Calculated properties

SnCoMnZr (F-43m) by WC => density of states within about 0.2 eV of the Fermi energy 0.318 states/eV per atom, Fermi velocity averaged over the Fermi surface 1.515 10⁵ m/s
GeSnS2Te2 (P-3m1), at the lattice parameters of HfSnS2Te2 by r2SCAN meta-GGA => density of states within about 0.2 eV of the Fermi energy 0.314 states/eV per atom
Ca2In (P-62m), on the lattice of Sr2In by HSE12 => density of states within about 0.2 eV of the Fermi energy 0.427 states/eV per atom, G_Hill 12.11 GPa, isotropic Young's modulus in the Voigt–Reuss–Hill (VRH) scheme 26.97 GPa, C11 29.01 GPa, C12 5.97 GPa, C13 4.65 GPa
Ni6Sc2B (Fm-3m) by GGA-PBEsol (remark: doubtful: the average over energy may be far from the value at the Fermi level itself, and can even change the other way) => density of states within about 0.2 eV of the Fermi energy 0.697 states/eV per atom
Re2S2SeTe, sheet, on the lattice of W2S2SeTe by r2SCAN meta-GGA => density of states within about 0.2 eV of the Fermi energy 0.359 states/eV per atom
Sr4RhAg3 (R-3m) by PBEsol+SOC => density of states within about 0.2 eV of the Fermi energy 0.539 states/eV per atom
Cu3ZnS4 (P-43m) by HSE06 hybrid DFT => density of states within about 0.2 eV of the Fermi energy 0.632 states/eV per atom
Ni2Sn3 (P-3m1) by optB88-vdW+SOC => density of states within about 0.2 eV of the Fermi energy 0.533 states/eV per atom
Ta2ReTe3S3 (Cm) by rev-vdW-DF2 => density of states within about 0.2 eV of the Fermi energy 0.336 states/eV per atom
Pd4Ca2As3Sb (P-4m2) by HSE12s => density of states within about 0.2 eV of the Fermi energy 0.421 states/eV per atom
Zn2Pt3Mg3 (Immm) by r2SCAN meta-GGA => density of states within about 0.2 eV of the Fermi energy 0.236 states/eV per atom
Pd3Co2Fe2 (R3m) by HSEsol => density of states within about 0.2 eV of the Fermi energy 0.412 states/eV per atom, spin polarization near the Fermi level -45.42 %, largest local magnetic moment (spin contribution) 3.372 μ_B
Sn2Si2CGe3 (Cmm2), +1.5% shear strain between [001] and [010] by MS-PBEl => density of states within about 0.2 eV of the Fermi energy 0.130 states/eV per atom
LaTiFe2Ge2 (P-3m1) by WC => density of states within about 0.2 eV of the Fermi energy 0.698 states/eV per atom
TiCl3, sheet by DFT-LDA => density of states within about 0.2 eV of the Fermi energy 0.888 states/eV per atom, spin polarization near the Fermi level 99.89 %, largest local magnetic moment (spin contribution) 0.775 μ_B
Ni5MgBaP2 (P4/mmm), uniaxial strain ε = -0.5% along [110] by GGA-PBEsol => density of states within about 0.2 eV of the Fermi energy 0.653 states/eV per atom, energy difference ΔE with respect to the unstrained lattice 0.015 meV per atom, longitudinal stress in uniaxial tension (+) or compression (−) -0.086 GPa
In4Ir (Im-3m), at the lattice parameters of CoIn4 by HSE06 hybrid DFT => density of states within about 0.2 eV of the Fermi energy 0.646 states/eV per atom
As2Te3 (R-3c) by TASK => density of states within about 0.2 eV of the Fermi energy 0.070 states/eV per atom
Ag2Rh5 (I4/mmm) by HSE06 hybrid DFT => density of states within about 0.2 eV of the Fermi energy 0.715 states/eV per atom
MoRu2 (C2/m), +3% uniaxial strain along [100] by GGA-PBEsol => density of states within about 0.2 eV of the Fermi energy 0.840 states/eV per atom, energy difference ΔE with respect to the unstrained lattice 15.62 meV per atom, longitudinal stress in uniaxial tension (+) or compression (−) 11.67 GPa
Pt2VS6 (P-3m1), under an applied pressure of 2 GPa by DFT-LDA => density of states within about 0.2 eV of the Fermi energy 0.293 states/eV per atom, spin polarization near the Fermi level 69.06 %, largest local magnetic moment (spin contribution) 1.215 μ_B
W2RuCo3 (R-3m), on the lattice of Nb2RuCo3 by WC => density of states within about 0.2 eV of the Fermi energy 1.540 states/eV per atom, spin polarization near the Fermi level -19.28 %, largest local magnetic moment (spin contribution) 0.780 μ_B
Pt2TiSe3Te3 (P3m1) by r2SCAN+rVV10 => density of states within about 0.2 eV of the Fermi energy 0.264 states/eV per atom
Ti2SiCrC4 (P3m1) by v2-sregTM => density of states within about 0.2 eV of the Fermi energy 0.192 states/eV per atom, spin polarization near the Fermi level -19.96 %, largest local magnetic moment (spin contribution) 1.888 μ_B